We ran PBE0-D3(BJ)/SMD//B3LYP-D4 on the aqueous cleavage of the Zn-O bond of Zn(OH)(H2O)2-OSn(OH)3 (a cluster model of an oxide of In, Ga, Zn or Sn, such as IGZO or ITO) by H2O2 (keeping its O-O bond) (3 additional explicit H₂O, etchant at 1 mol L⁻¹, path starting with binding of the new group at the metal center) (remark: this method missed its lab check; includes the metal's uptake of water; the metal may hold too few waters; forms with a further bridge, which can be much lower, were left out) and found that its Gibbs energy of the reactant complex relative to the separated reactants (25 °C) is -67.8 kJ/mol, its Gibbs energy of the first transition state relative to the separated reactants (Zn-O forms, 25 °C) is -47.6 kJ/mol, its Gibbs energy of the intermediate relative to the separated reactants (with the bond whole and a new group other than water on the metal, 25 °C) is -57.0 kJ/mol, its Gibbs energy of the second transition state relative to the separated reactants (2 Zn-O bonds break, 25 °C) is -36.2 kJ/mol and its Gibbs energy of the product complex relative to the separated reactants (25 °C) is -48.1 kJ/mol. We ran PBE0-D3(BJ)/SMD//B3LYP-D4 on the aqueous cleavage of the Si-N bond of Si(NH2)3-NHSiH3 (a cluster model of silicon nitride) by HF with H3PO4 (3 further explicit waters, etchant at 1 mol/L, its parts already together, associative path) (remark: this method missed its lab check) and found that its Gibbs energy of the reactant complex relative to the separated reactants (25 °C) is -24.3 kJ/mol, its Gibbs energy of the first intermediate relative to the separated reactants (adduct, 25 °C) is -86.0 kJ/mol, its Gibbs energy of the second intermediate relative to the separated reactants (adduct, 25 °C) is -79.2 kJ/mol, its Gibbs energy of the third transition state relative to the separated reactants (Si-O forms, 25 °C) is -51.0 kJ/mol, its Gibbs energy of the third intermediate relative to the separated reactants (adduct, 25 °C) is -92.6 kJ/mol and its Gibbs energy of the fourth intermediate relative to the separated reactants (adduct, 25 °C) is -126.1 kJ/mol.